DFT results

Calculations on Rh on Hf's site in HfZrO4 (P-1) (an ordered alloy, with the pure elements as reservoirs) with DFT-HSE06 (remark: an unsure finite-size correction; a hybrid suits this metal reservoir poorly; not checked against measurements) yield a formation energy with Fermi level at valence band top (charge -5) of 30.39 eV.
With DFT-HSE06, we obtain for cadmium-site phosphorus (P_Cd) in ordered Mg₀.₇₅Cd₀.₂₅Te (P4̄3m) (atomically ordered alloy, each species in equilibrium with its pure elemental phase) (remark: not checked against measurements) a formation energy with Fermi level at valence band top (charge -2) of 7.12 eV and a formation energy with Fermi level at valence band top (charge -3) of 9.67 eV.